Computed values

When Al on Ge's site next to interstitial H in diamond-cubic Ge [Fd-3m] (at the measured lattice, charge 0) is calculated with r2SCAN meta-GGA, the QTAIM charge of a single Ge atom 2.4 Å away from the defect centre is 0.23 e, the QTAIM charge of a single Ge atom 2.6 Å away from the defect centre is -0.50 e, the average Bader charge of 2 Ge atoms 2.8 Å from the defect center is -0.54 e, the average Bader charge of 2 Ge atoms 3.7 Å from the defect center is 0.00 e, the QTAIM charge of a single Ge atom 3.8 Å away from the defect centre is 0.00 e and the average Bader charge of 2 Ge atoms 3.9 Å from the defect center is 0.01 e.
When a surface Ge atom (bonded to 3 Si, and to Si of the adsorbate; 0.4 Å below the adsorbate-free surface's top heavy atom) beside reacted SiMe2(NMe2)2 (split into C4H12NSi (on Ge and Si) and C2H6N (on Si)) on Si₀.₅Ge₀.₅(100)-p(2×2) (clean, asymmetric-dimer model) (θ = 0.82 nm⁻²) is calculated with r2SCAN on r2SCAN+rVV10 geometries (remark: one random arrangement of the alloy; other products may be lower), the Q_Bader of Ge (ground state) is -0.40 e and the atoms-in-molecules (AIM) charge on Ge with the core vacancy present and its charge counted is -1.10 e.